Calculations on a platinum atom occupying a copper lattice site in θ-Al₂Cu (doped with 25% platinum) with optB88-vdW yield an electronic DOS in a window of about ±0.4 eV centered on the Fermi energy of 0.348 states/eV per atom.
With PET-OMAD-S (machine-learned potential), we obtain for Cd₂ZnSTe₂ (space group Cm, No. 8) a formation energy of -0.47 eV atom⁻¹.
With r2SCAN+D3(BJ), we obtain for a sheet of PbHgTe2 (space group R3m) (2 layers) (remark: doubtful) an EA of 4.74 eV.
With LAK, we obtain for the neutral nitrogen vacancy in CrN (space group I4/mmm, No. 139) (32-atom simulation cell, Cr-rich chemical potentials) (remark: doubtful: it includes the strain energy of another functional's geometry) a defect formation energy of 0.83 eV.
With r²SCAN, we obtain for Cr3AlO4Cl4 (space group Amm2) a maximum local spin moment of 2.911 μB.
With r2SCAN+rVV10, we obtain for ordered Mg₀.₅Cd₀.₅SnO₃ (space group R3, No. 146) (remark: doubtful: it includes the strain energy of another functional's geometry) an energy of mixing ΔE_mix (reference states: CdSnO₃ and MgSnO₃, both in space group R3̄) of 7.654 meV/atom.
With WC, we obtain for a silicon atom occupying an aluminum lattice site in ZnAl (space group R3̄m, No. 166) (site fraction 1/16) an electronic DOS in a window of about ±0.4 eV centered on the Fermi energy of 0.337 states/eV per atom.
Calculations on ScBiSb₂Se₃Te₃ (space group Pm, No. 6) with HSE06 yield a calculated VBM–CBM gap of 0.97 eV.
With PBE+D3(BJ), we obtain for a nanosheet of Cd₂HgCl₆ (space group C2/m, No. 12) (1L) a cleavage energy Ecl of 0.19 J m⁻².
With GGA-PBEsol, we obtain for the ordered Ga₀.₆Al₀.₄As₀.₂Sb₀.₈ (010) surface (space group Cm, No. 8) (thickness t = 4.3 Å) an EA of 3.80 eV.
With EAM (force field), we obtain for the Al (110) surface (space group Fm3̄m, No. 225) (thickness t = 14.2 Å) a specific surface energy of 1.04 J m⁻². As measured, Al (Fm-3m) has a mean surface energy of 0.98 J/m² (solid-vapor surface).
Calculations on ordered PtS₀.₅SeTe₀.₅ (space group P3m1, No. 156) with PBE+D3(BJ) yield an electronic DOS in a window of about ±0.2 eV centered on the Fermi energy of 0.264 states/eV per atom, a Voigt–Reuss–Hill shear modulus of 43.53 GPa, a polycrystalline Young's modulus (Hill) of 108.7 GPa, a c11 of 187.2 GPa, a c12 of 61.51 GPa and a c13 of 45.16 GPa.
With GGA-PBE, we obtain for the NbN (110) surface (space group I4₁md, No. 109) (thickness t = 5.1 Å) an ionization potential (IP) of 3.00 eV.
Calculations on the (11-20) surface of CSi3 (space group P3m1) (6.8 Å film) with LDA (remark: doubtful: it includes the strain energy of another functional's geometry) yield a specific surface energy of 0.95 J m⁻².
With GGA-PBE, we obtain for the (010) surface of InScAl2O6 (space group P21/c) (7.7 Å film) an EA of 4.26 eV.
With MACE-MPA-0 (machine-learned potential), we obtain for Ta5NbSb2 (space group P-4m2) a Voigt–Reuss–Hill shear modulus of 80.22 GPa, a polycrystalline Young's modulus (Hill) of 217.5 GPa, a maximum zone-centre phonon frequency ω_max of the modelled cell of 214.3 cm-1, an energy of mixing ΔE_mix (reference states: Nb₃Sb and Ta₃Sb, both in space group Pm3̄n) of -2.487 meV/atom, a Voigt-Reuss-Hill Poisson ratio ν_VRH of 0.356 and a polycrystalline P-wave velocity of 5.081 km s⁻¹.